* cubic Pt3Hg [Pm-3m], (111) facet, 6.9 Å thick film: r2SCAN+rVV10 (remark: doubtful) density of states within about 0.2 eV of the Fermi energy 1.035 states/eV per atom
* TaMo [Cmmm], (100) surface, 9.6 Å film: DFT-PBEsol density of states within about 0.2 eV of the Fermi energy 1.236 states/eV per atom
* TaS2 [R-3m], sheet, 1 layer: DFT (LDA) density of states within about 0.2 eV of the Fermi energy 0.549 states/eV per atom
* PtPdGeSi [Pmc21], (010) surface, 6.1 Å film: MS2 density of states within about 0.2 eV of the Fermi energy 0.433 states/eV per atom
* hexagonal TiNbAlC [P63mc], (11-20) facet, 4.6 Å thick film: DFT (r2SCAN) density of states within about 0.2 eV of the Fermi energy 0.601 states/eV per atom
* trigonal PtSeTe [P3m1], (11-20) facet, 11.8 Å thick film: DFT-PBEsol density of states within about 0.2 eV of the Fermi energy 0.415 states/eV per atom
* trigonal VPt3Se8 [P-3m1], 2D slab, 1 monolayer: PBE+D3(BJ) density of states within about 0.2 eV of the Fermi energy 0.330 states/eV per atom, spin polarisation in the vicinity of the Fermi level 78.99 %, maximum local spin moment 1.254 μ_B
* trigonal HfTe2 [P-3m1], 2D slab, 4 ML: vdW-DF-cx density of states within about 0.2 eV of the Fermi energy 0.289 states/eV per atom
* trigonal B3N2P [P3m1], (11-20) facet, 4.1 Å thick film: DFT (r2SCAN) density of states within about 0.2 eV of the Fermi energy 0.125 states/eV per atom
* Zn, (10-10)-oriented film, approximately 12 Å thick, with Ag on the outermost Zn sites: DFT-PBE density of states within about 0.2 eV of the Fermi energy 0.290 states/eV per atom
* cubic Al3Ni [Pm-3m], (111) facet, 8.9 Å thick film: DFT-PBEsol (remark: doubtful) density of states within about 0.2 eV of the Fermi energy 0.456 states/eV per atom
* theta-Al2Cu: DFT (r2SCAN) density of states within about 0.2 eV of the Fermi energy 0.317 states/eV per atom
* NbWSe4 [C2/m], sheet, 2 layers: r2SCAN+rVV10 density of states within about 0.2 eV of the Fermi energy 0.497 states/eV per atom
* tetragonal TiWRh2 [P4/mmm], (110) facet, 7.9 Å thick film: DFT-PBEsol density of states within about 0.2 eV of the Fermi energy 0.981 states/eV per atom
* ScVB2 [Pmn21], (100) surface, 6.1 Å film: DFT-PBEsol density of states within about 0.2 eV of the Fermi energy 0.501 states/eV per atom
* tetragonal SrScSi4 [I-4m2], (100) facet, 6.3 Å thick film: DFT (LDA) (remark: doubtful) density of states within about 0.2 eV of the Fermi energy 0.444 states/eV per atom
* hexagonal RhCo [P-6m2], (11-20) facet, 8.0 Å thick film: DFT-PBEsol density of states within about 0.2 eV of the Fermi energy 1.474 states/eV per atom, spin polarisation in the vicinity of the Fermi level -31.18 %, maximum local spin moment 2.062 μ_B
* orthorhombic TiNiSi [Pnma], (100) facet, 12.3 Å thick film: DFT-PBEsol density of states within about 0.2 eV of the Fermi energy 0.597 states/eV per atom
* tetragonal Fe2PBr [P4mm], 2D slab, 1 monolayer: PBE+D3(BJ) density of states within about 0.2 eV of the Fermi energy 0.610 states/eV per atom, spin polarisation in the vicinity of the Fermi level -1.59 %, maximum local spin moment 2.334 μ_B
* trigonal LiAg2 [P-3m1], (0001) facet, 6.8 Å thick film: RPBE density of states within about 0.2 eV of the Fermi energy 0.327 states/eV per atom
* SbVSe4 [P2/m]: DFT (LDA) (remark: doubtful: the cell's symmetry or starting geometry may have kept it from a lower structure) density of states within about 0.2 eV of the Fermi energy 0.521 states/eV per atom, spin polarisation in the vicinity of the Fermi level 29.91 %, maximum local spin moment 0.312 μ_B
* hexagonal Co3Si [P63/mmc], (0001) facet, 3.9 Å thick film: DFT-PBEsol density of states within about 0.2 eV of the Fermi energy 2.419 states/eV per atom
* L12 MgAg3 [Pm-3m], (111) surface, 4.7 Å film: DFT-PBEsol (remark: doubtful) density of states within about 0.2 eV of the Fermi energy 0.336 states/eV per atom
* orthorhombic PtNiAl2 [Pmn21], (100) facet, 8.2 Å thick film: DFT (r2SCAN) density of states within about 0.2 eV of the Fermi energy 0.397 states/eV per atom
* monoclinic WMoSi4 [C2/m], (100) facet, 7.9 Å thick film: DFT-PBE density of states within about 0.2 eV of the Fermi energy 0.556 states/eV per atom
* Co2CSe [Pmn21], (100) surface, 5.6 Å film: PW91 density of states within about 0.2 eV of the Fermi energy 0.987 states/eV per atom
* L12 Cu3Pt, (111) facet, 10.6 Å thick film: WC density of states within about 0.2 eV of the Fermi energy 0.398 states/eV per atom
* monoclinic Ni2Cu5 [C2/m], (001) facet, 14.9 Å thick film: DFT (r2SCAN) density of states within about 0.2 eV of the Fermi energy 0.586 states/eV per atom
* TaNbC2 [P-6m2]: DFT-PBEsol density of states within about 0.2 eV of the Fermi energy 0.451 states/eV per atom, ⟨vF⟩ 5.923 10⁵ m/s
* hexagonal LiPd [P-6m2], (11-20) facet, 9.6 Å thick film: DFT-PBEsol (remark: doubtful) density of states within about 0.2 eV of the Fermi energy 0.396 states/eV per atom
* fcc Cu, (001) facet, 14.3 Å thick film: DFT-PBEsol density of states within about 0.2 eV of the Fermi energy 0.283 states/eV per atom
* FeCo2, (0001)-oriented film, around 12 Å thick, {111} surface in the parent cubic setting, substitutional Pt on the outermost Co sites: RPBE density of states within about 0.2 eV of the Fermi energy 0.768 states/eV per atom, spin polarisation in the vicinity of the Fermi level -55.26 %, maximum local spin moment 2.734 μ_B